1. reaction Ni(tmeda)Cl2(g) + 2/7 O2(g) → Ni(s) + 6/7 tmeda(g) + 2/7 HCN(g) + 4/7 CO(g) + 2 HCl(g), tmeda: tetramethylethylenediamine: RPBE//rev-vdW-DF2 (remark: this method missed its lab check, putting depositions too far uphill) electronic contribution to the reaction energy 0.42 eV, thermodynamic driving force as ΔG of reaction at 200 °C, each gas at 1 bar -1.79 eV, thermodynamic driving force as ΔG of reaction at 300 °C, each gas at 1 bar -2.18 eV, thermodynamic driving force as ΔG of reaction at 400 °C, each gas at 1 bar -2.57 eV
2. the reaction Hf(N(CH3)2)4(g) + SiH3N(CH3)2(g) → HfSi(s) + HN(CH3)2(g) + 4 CH3NCH2(g) + 3 H2(g): r2SCAN+rVV10//rev-vdW-DF2 (remark: this method missed its lab check, putting depositions too far uphill) electronic contribution to the reaction energy 5.66 eV, thermodynamic driving force as ΔG of reaction at 200 °C, each gas at 1 bar 1.20 eV, thermodynamic driving force as ΔG of reaction at 300 °C, each gas at 1 bar 0.40 eV, thermodynamic driving force as ΔG of reaction at 400 °C, each gas at 1 bar -0.40 eV
3. reaction Ru(EtCp)(dmpd)(g) + 29/3 O3(g) → Ru(s) + 14 CO2(g) + 9 H2(g) + H2O(g), dmpd: 2,4-dimethylpentadienyl: RPBE//rev-vdW-DF2 (remark: this method missed its lab check, putting depositions too far uphill) electronic contribution to the reaction energy -70.65 eV, thermodynamic driving force as ΔG of reaction at 200 °C, each gas at 1 bar -79.94 eV, thermodynamic driving force as ΔG of reaction at 300 °C, each gas at 1 bar -81.63 eV, thermodynamic driving force as ΔG of reaction at 400 °C, each gas at 1 bar -83.32 eV
4. the reaction 1/2 [ScI3]2(g) + 7/2 Si2Cl6(g) → ScSi(s) + 3 SiCl4(g) + 3 SiCl3I(g): r2SCAN+rVV10//rev-vdW-DF2 (remark: this method missed its lab check, putting depositions too far uphill) electronic contribution to the reaction energy 1.15 eV, thermodynamic driving force as ΔG of reaction at 200 °C, each gas at 1 bar -0.07 eV, thermodynamic driving force as ΔG of reaction at 300 °C, each gas at 1 bar -0.30 eV, thermodynamic driving force as ΔG of reaction at 400 °C, each gas at 1 bar -0.51 eV
5. reaction Mo(PhEt)2(g) → Mo(s) + PhEt(g) + cyclo[C(CHCH2)CHCHCHCHCH](g) + H2(g), PhEt: ethylbenzene: optB88-vdW//rev-vdW-DF2 (remark: this method missed its lab check, putting depositions too far uphill) electronic contribution to the reaction energy -0.06 eV, thermodynamic driving force as ΔG of reaction at 200 °C, each gas at 1 bar -1.90 eV, thermodynamic driving force as ΔG of reaction at 300 °C, each gas at 1 bar -2.24 eV, thermodynamic driving force as ΔG of reaction at 400 °C, each gas at 1 bar -2.57 eV
6. the reaction 5 Ti(N(CH3)2)4(g) + 3 SiH3N(CH3)2(g) → Ti5Si3(s) + 23 CH3NCH2(g) + 16 H2(g): RPBE//rev-vdW-DF2 (remark: this method missed its lab check, putting depositions too far uphill) electronic contribution to the reaction energy 25.26 eV, thermodynamic driving force as ΔG of reaction at 200 °C, each gas at 1 bar 0.88 eV, thermodynamic driving force as ΔG of reaction at 300 °C, each gas at 1 bar -3.36 eV, thermodynamic driving force as ΔG of reaction at 400 °C, each gas at 1 bar -7.62 eV
7. WO2Cl2(gas) + 3 SiH4(gas) → W(solid) + SiCl2(gas) + 2 SiO(gas) + 6 H2(gas): RPBE//rev-vdW-DF2 (remark: this method missed its lab check, putting depositions too far uphill) electronic contribution to the reaction energy 3.62 eV, thermodynamic driving force as ΔG of reaction at 200 °C, each gas at 1 bar 0.36 eV, thermodynamic driving force as ΔG of reaction at 300 °C, each gas at 1 bar -0.26 eV, thermodynamic driving force as ΔG of reaction at 400 °C, each gas at 1 bar -0.89 eV
8. reaction Rh(acac)(cod)(g) + 22 HCOOH(g) → Rh(s) + 35 CO(g) + 41/2 H2(g) + 11 H2O(g), acac: acetylacetonate, cod: 1,5-cyclooctadiene: optB88-vdW//rev-vdW-DF2 (remark: this method missed its lab check, putting depositions too far uphill) electronic contribution to the reaction energy 36.85 eV, thermodynamic driving force as ΔG of reaction at 200 °C, each gas at 1 bar 1.00 eV, thermodynamic driving force as ΔG of reaction at 300 °C, each gas at 1 bar -5.17 eV, thermodynamic driving force as ΔG of reaction at 400 °C, each gas at 1 bar -11.36 eV
9. reaction Sc(Me-amd)Cp2(g) + 3 AlH3(N(CH3)3)(g) → Al3Sc(s) + 30/11 CpH(g) + 24/11 N(CH3)3(g) + 31/11 HCN(g) + 89/11 H2(g), Me-amd: N,N'-dimethylacetamidinate: optB88-vdW//rev-vdW-DF2 (remark: this method missed its lab check, putting depositions too far uphill) electronic contribution to the reaction energy 9.45 eV, thermodynamic driving force as ΔG of reaction at 200 °C, each gas at 1 bar 0.74 eV, thermodynamic driving force as ΔG of reaction at 300 °C, each gas at 1 bar -0.81 eV, thermodynamic driving force as ΔG of reaction at 400 °C, each gas at 1 bar -2.36 eV